Computed values

| formula | space group | case | functional | remark | result |
|---|---|---|---|---|---|
| orthorhombic TiNb2VN4 | Pmm2 | - | PET-OMAD-S (machine-learned potential) | - | formation energy -1.45 eV per atom |
| In3Ga2AlP2As4 | P1 | - | DFT-LDA | - | hole mass (harmonic mean over directions) 0.128 m_e; energy of mixing from Ga5AlP2As4 and In5AlP2As4 in the R3 structure 7.737 meV/atom |
| Sr2SnGaSi | Pm | - | GGA-PBEsol | - | density of states within about 0.2 eV of the Fermi level 0.462 states/eV per atom; shear modulus (Hill average) 27.27 GPa; Young's modulus (Hill average) 67.41 GPa; Poisson's ratio (Hill average) 0.236; longitudinal speed of sound in a polycrystal 4.032 km/s; transverse speed of sound in a polycrystal 2.370 km/s |
| cubic Sr4Te3S | Pm-3m | - | GGA-PBEsol | - | electron effective mass 0.34 electron masses |
| MgZn3Se2STe | Pm | - | GGA-PBEsol | - | transverse speed of sound in a polycrystal 2.249 km/s; elastic Debye temperature 260.7 K; hole mass (harmonic mean over directions) 0.270 m_e |
| hexagonal MgCo5 | P-62m | - | DFT-LDA | - | magnetic moment 1.16 μB per atom |
| tetragonal BaTiN2 | P4/nmm | - | DFT-LDA | - | formation energy -1.90 eV per atom |
| monoclinic K2SnCl2I4 | C2/m | - | PBE0 | - | lowest optical phonon at the zone centre (negative if imaginary) -26.71 cm⁻¹ |
| rhombohedral Na3AuC4N4 | R3c | - | HSE | - | calculated smallest direct gap 5.688 eV; hole mass (harmonic mean over directions) 4.538 m_e; shear modulus (Hill average) 5.02 GPa; Young's modulus (Hill average) 13.91 GPa; elastic constant C11 29.59 GPa; elastic constant C12 18.46 GPa |
| Mg2Cd3ZnTe6 | C222 | - | DFT-LDA | - | volume 32.3 Å³ per atom |
| In2Ga2As3Sb | P3m1 | at 0.5 GPa | GFN1-xTB (tight binding) | without LO-TO splitting | highest zone-center phonon 251 cm⁻¹ |
| BaPtSO6 | P312 | - | r²SCAN | - | volume 13.5 Å³ per atom |